DFT results

Formula; Symmetry; System; Method; Remark; Result
thermal ALD Ir on Ir(211), pulse sequence Ir(CH2CHCH2)3 → O3 → H2; -; doses: 10 Pa for 2 s then 100 Pa for 10 s then 100 Pa for 10 s, with 5 s purges; a mean-field microkinetic model on rev-vdW-DF2 (worse than guessing on published processes); "this model missed its lab check; every site acts as a step edge in the model; the precursor already loosens a ligand as it lands; the model has no sink for the precursor's carbon, so any that stays limits growth; no sign that the precursor is stable; rests on which adsorbates are assumed to crowd each other; the precursor may go on decomposing, so the real window may end far lower; the film may be impure; near this end, the outcome rests on a by-product's vapour pressure, which is very unsure; near this end, growth that counts as self-limited may still rise with the dose"; highest temperature of the ALD window (scanned from 50 to 400 °C) 300 °C
step in which adsorbed MoF5 and adsorbed Si react to give adsorbed MoF4 and adsorbed SiF on Mo(110); -; -; RPBE//rev-vdW-DF2; -; activation barrier from the separately adsorbed reactants 0.75 eV
pristine surface of amorphous InGaZnO4; -; "Al atom (in CH3AlCl; bonded to C and Cl, and to 2 O of the surface) of reacted AlMe2Cl (split into CH3AlCl (on O) and CH3 (on O)), coverage 0.86 per nm²"; HSE06 ΔSCF on r2SCAN+rVV10 geometries; "its lab check passed, but had no case like this; one small patch, and a learned potential made the glass; its calibration, in a metal, may not carry over; other products may be lower"; core-level Al 2p3/2 binding energy (from the vacuum level of the adsorbate-free surface, calibrated to one measured line) 79.77 eV
Al3V; I4/mmm; V on Al's site, site of multiplicity 2 and symmetry 4/mmm, D022 structure; r2SCAN; -; relaxation volume (108-site supercell) -0.7 Å³
o-HfO2 (Pca2₁, polar); -; (001) film at +2% biaxial strain, single domain, axis 1 the long one and 3 along the polarization as counted from fluorite; r2SCAN+rVV10; not checked against measurements; "elastic constant C44 94 GPa; elastic constant C55 81 GPa; elastic constant C66 119 GPa"
dissociative electron attachment to gas-phase Y(SiH3)Cl2 yielding Y(SiH3)Cl⁻ + Cl; -; -; CCSD(T)//ωB97X-D3(BJ); not checked against measurements; thermochemical threshold energy at 0 K 3.73 eV
Ru2Al3; I4/mmm; O trapped at a vacancy of Ru, O next to 5 Al; r2SCAN; -; "vibrational energy ħω of O in the fixed host (lowest of three modes) 38 meV; vibrational energy ħω of O in the fixed host (middle of three modes) 38 meV; vibrational energy ħω of O in the fixed host (highest of three modes) 66 meV"
gaseous CF2CFCF2; -; name: pentafluoroallyl radical; ωB97X-D3(BJ); -; "zero-point energy 0.762 eV; lowest harmonic wavenumber 57 cm-1; highest harmonic wavenumber 1632 cm-1"
CH2C(C)CH2(a) → CH2CC(a) + CH2(a) on the ruthenium (10-11) surface; -; -; harmonic transition-state theory on rev-vdW-DF2; this method missed its lab check on barriers; "log10 of the forward rate constant in s⁻¹ (200 °C) 6.2; log10 of the forward rate constant in s⁻¹ (300 °C) 7.5; log10 of the forward rate constant in s⁻¹ (400 °C) 8.4; log10 of the backward rate constant in s⁻¹ (300 °C, per site at unit coverages) 5.7"
bare tungsten(110); -; 1-hexene adsorbed, 1.13 nm² cell, gas at 10 Pa; transition-state theory on optB88-vdW//r2SCAN+rVV10; not checked against measurements; log10 of the equilibrium fractional coverage by the intact molecule, ignoring reactions (250 °C) 0.0
ligand redistribution SiCl4(g) + AlH(CH3)2(g) → SiHCl3(g) + Al(CH3)2Cl(g); -; -; PW6B95-D3(BJ)//ωB97X-D3(BJ); not checked against measurements; transition-state enthalpy at 298 K (relative to the separated reactants, singlet path, step 2 of 2) -15.2 kJ/mol
alpha-Al2O3; R-3c; C on the O site (C_O), in its lowest form at each charge; DD-r2SCAN; not checked against measurements; "relaxation volume (charge -2, Fermi level at the valence band top) 12.0 Å³; relaxation volume (charge -2, Fermi level at the conduction band bottom) -4.1 Å³; slope of the formation energy with tensile biaxial strain in the (001) plane (charge -2, Fermi level at the valence band top) -475 meV/%; slope of the formation energy with tensile strain under uniaxial stress along [100] (charge -2, Fermi level at the valence band top, minimum over orientations) -202 meV/%; slope of the formation energy with tensile strain under uniaxial stress along [100] (charge -2, Fermi level at the valence band top, maximum over orientations) -133 meV/%"
non-crystalline Si3N4 with 4.3 surface NH2 and 4.3 surface NH per square nanometer; -; inhibitor layer of benzaldehyde (bound by benzaldehyde + H* → C7H7O*), 1.16 nm² cell; optB88-vdW//r2SCAN+rVV10; "r2SCAN+rVV10 missed its lab check on layers' densities and losses; one patch of a glass that a learned potential made; the slab has a lower form; this layer may not form"; "reaction energy per added molecule (from 0 to 0.9 per nm²) -0.98 eV; reaction energy per added molecule (from 0.9 to 1.7 per nm²) -0.91 eV; reaction energy per added molecule (from 1.7 to 2.6 per nm²) -0.87 eV; reaction energy per added molecule (from 2.6 to 3.4 per nm²) -0.93 eV; reaction energy per added molecule (from 3.4 to 4.3 per nm²) -0.86 eV; reaction energy per added molecule (from 4.3 to 5.2 per nm²) 0.86 eV"
amorphous In-Ga-Zn oxide (In:Ga:Zn = 2:1:1); -; O atom (neighbours Ga at 1.88 Å (which has 4 O), Zn at 1.96 Å (4 O), In at 2.09 Å (4 O)), defect-free, quenched sample 5; HSE06 ΔSCF on r2SCAN geometries; "not checked against measurements; a learned potential made the glass"; core-level O 1s binding-energy shift (relative to its element's mean in the defect-free film) 0.33 eV
clean TiN(100); -; "MoF6 adsorbed on a full inhibitor layer of bis(dimethylamino)dimethylsilane (bound by SiMe2(NMe2)2 → SiC4H12N* + C2H6N*; 1.1 per nm²), 1.78 nm² cell"; transition-state theory on rev-vdW-DF2//r2SCAN+rVV10; "not checked against measurements; its electronic state is in doubt; with estimated vibrations"; "Arrhenius activation energy of molecular desorption (400 °C) 4.04 eV; log10 of the rate constant of molecular desorption in s⁻¹ (250 °C) -21.2; log10 of the rate constant of molecular desorption in s⁻¹ (400 °C) -12.5; log10 of the rate constant of molecular desorption in s⁻¹ (550 °C) -7.0"
otherwise H-passivated Ge(110) surface; -; reaction Si2H6(g) → Si2H5* + H* (dissociative adsorption) at two bonded surface atoms (bare Ge and bare Ge), 1.36 nm² cell; HSE06-D3(BJ)//r2SCAN+rVV10; r2SCAN+rVV10 missed its lab check on barriers; "activation barrier (from the adsorbed state) 0.73 eV; transition-state energy (relative to the separated reactants) 0.12 eV; reverse barrier 1.99 eV; overall barrier (largest rise from any state to a later one) 0.73 eV"
H-covered Si(100)-(2×1) at 1 ML (one H per dimer atom); -; reaction Si-H* + MoO2Cl2 → Si-Cl* + MoHO2Cl (ligand's swap with surface hydrogen), 1.18 nm² cell; HSE06-D3(BJ)//r2SCAN+rVV10 with a ωB97M-V cluster correction; not checked against measurements; "adsorption energy before reaction (negative if bound) -0.60 eV; reaction energy (from the separated reactants to the separated products) 0.31 eV; reaction energy (from the separated reactants to the adsorbed products, before desorption) -0.31 eV; desorption energy of the gaseous product 0.61 eV"
zirconium-alloyed rutile TiO2 containing 1 Zr in place of Ti per 8 formula units; -; (110) film at +2% biaxial strain, space group Cm, the ideal rutile cell's axes a ≤ b, single domain at 0 K and fixed strain; LDA; "the same calculation in r2SCAN+rVV10 missed its lab check; functionals disagree on how polar it is; for one orientation of the dopants; the cell is polar, so this may be a frozen ferroelectric's response; its symmetry isn't settled; undoped rutile TiO2 comes out much too soft"; "mean static permittivity 1070; static permittivity normal to the film 89.4; static permittivity along a 461; static permittivity along b 461; static permittivity along c 2290"
gas-phase reaction Al(N(CH3)2)2(acac) → Al(N(CH3)2)(CH3N)(acac) + CH3; -; acac: acetylacetonate; CCSD(T)//PBE0-D3(BJ); not checked against measurements; reaction enthalpy at 298 K 363.0 kJ/mol
the aqueous cleavage of the Si-H bond of Si(SiH3)(CH3)(OH)-H (a cluster model of silicon with carbon) by F⁻; -; 3 further explicit waters, etchant at 1 mol/L, an alternative to the lowest path found, associative path; r2SCAN-D4/SMD//B3LYP-D4; this method missed its lab check; Gibbs energy barrier at 25 °C (largest rise from the reactants or any minimum reached first) 67.7 kJ/mol
homogeneous gas-phase protolytic reaction between SiH2Cl2 and HI producing SiHCl2I and H2; -; -; transition-state theory with Eckart tunneling on PW6B95-D3(BJ)//ωB97X-D3(BJ); the same calculation in ωB97M-V missed its lab check on rates; "log10 of the rate constant in cm³ molecule⁻¹ s⁻¹ (100 °C, high-pressure limit) -33.9; log10 of the rate constant in cm³ molecule⁻¹ s⁻¹ (200 °C, high-pressure limit) -29.4; log10 of the rate constant in cm³ molecule⁻¹ s⁻¹ (300 °C, high-pressure limit) -26.5; log10 of the rate constant in cm³ molecule⁻¹ s⁻¹ (400 °C, high-pressure limit) -24.4"
amorphous In-Ga-Zn oxide (In:Ga:Zn = 3:1:2); -; O atom (bonded to 2 In and 1 Ga at 1.86 to 2.07 Å), defect-free, quenched sample 5; HSE06 on r2SCAN geometries; "such values missed their lab check; a learned potential made the glass"; quadrupole coupling C_Q of ¹⁷O 4.81 MHz
an O vacancy near the interface of amorphous HfO2 on monolayer WSe2; -; 3.5 Å into the amorphous HfO2 from interface 2, at a site bonded to 4 Hf; r2SCAN+rVV10; "one site in one model; one charge is only metastable; a lower structure may be missing; the same calculation in HSE06 missed its lab check"; transition level above valence band of monolayer WSe2 (+2/0) 1.76 eV
zinc-blende Si0.5Ge0.5; -; P–F defect pair (P_Ge–F_i), an ordered alloy, in its lowest form at each charge; HSE06; not checked against measurements; "relaxation volume (charge 0) 2.2 Å³; slope of the formation energy with tensile biaxial strain in the (001) plane (charge 0) -15 meV/%; slope of the formation energy with tensile strain under uniaxial stress along [110] (charge 0, minimum over orientations) -9 meV/%; slope of the formation energy with tensile strain under uniaxial stress along [110] (charge 0, maximum over orientations) -6 meV/%"